Q: What does HSE06 give for magnesium at the antimony position (Mg(Sb)) (6-fold site) in Sb₄Te₃ [R-3m, rhombohedral] (1 in 16)?
A: The calculated HOMO-LUMO gap is 0.000 eV.

Q: What does PBEsol give for C substituting for Sn (site 4 of 6) in SiSn [Pmm2] (16.7% C)?
A: The calculated HOMO-LUMO gap is 0.000 eV.

Q: What does HSE03 give for K substituting for Rb in RbAuTe [P63/mmc] (1 in 8)?
A: The calculated HOMO-LUMO gap is 0.000 eV.

Q: What does HSE06 give for V substituting for Sn in a sheet of TiSn2S6 (12.5% V)?
A: The calculated HOMO-LUMO gap is 1.270 eV, the M_tot per cell is 1 μB and the highest spin magnetic moment among all atomic sites is 1.062 μB.

Task: estimate the PBEsol result for the neutral antimony self-interstitial (Sbᵢ) in As₃BGa₄Sb₂ [Cm, monoclinic] (30-atom cell).
Answer: calculated HOMO-LUMO gap 0.000 eV

Q: What does HLE16 give for ruthenium at the tungsten position (Ru(W)) in O₃W [Pbcn, orthorhombic] (1 in 8)?
A: The calculated HOMO-LUMO gap is 0.128 eV.

Q: What does PBEsol give for phosphorus at the antimony position (P(Sb)) (site 3 of 4) in GaIn₅Sb₆ [Pmm2, orthorhombic] (1 in 12)?
A: The calculated HOMO-LUMO gap is 0.000 eV.

Task: estimate the AM05 result for a neutral gallium monovacancy (V(Ga)) in Al₃GaInP₅ [P1, triclinic] (40-atom cell) (remark: doubtful: a missing or small moment may come from starting with too little spin, or none).
Answer: calculated HOMO-LUMO gap 0.000 eV

Q: What does HSE06 give for AsO₇Sr₃V₂ [Cm, monoclinic] (close pair)?
A: The calculated HOMO-LUMO gap is 1.336 eV.

Task: estimate the AM05 result for N substituting for O in MgZr3O [Pm-3m] (1 in 8).
Answer: calculated HOMO-LUMO gap 0.000 eV

Q: What does N12 give for tellurium at the arsenic position (Te(As)) (site 7 of 7) in As₇Ga₂In₅ [P1, triclinic] (1 in 14)?
A: The calculated HOMO-LUMO gap is 0.000 eV.

Q: What does DD-r2SCANH give for the neutral hydrogen interstitial (Hᵢ) in antiferrodistortive O₃SrTi (40-atom cell)?
A: The calculated HOMO-LUMO gap is 0.000 eV.

Q: What does GAM give for Cl substituting for O in antiperovskite Ba3SnO [Pm-3m] (1 in 8)?
A: The calculated HOMO-LUMO gap is 0.000 eV.

Q: What does LDA give for chlorine at the selenium position (Cl(Se)) (next to 6 Pb) in PbSe₂Sn [R-3m, rhombohedral] (1 in 16)?
A: The calculated HOMO-LUMO gap is 0.000 eV.

Task: estimate the DD-r2SCANH result for Zr substituting for In (site 2 of 2) in InTeH [P1] (1 in 8).
Answer: calculated HOMO-LUMO gap 1.094 eV, M_tot per cell 1 μB and highest spin magnetic moment among all atomic sites 0.472 μB

Q: What does r2SCAN give for a neutral hafnium monovacancy (V(Hf)) in Fe₂GeHf [Fm-3m, cubic] (32-atom cell) (remark: doubtful: the moment doesn't fit the electron count, so bands are partly filled on this k-mesh)?
A: The calculated HOMO-LUMO gap is 0.000 eV.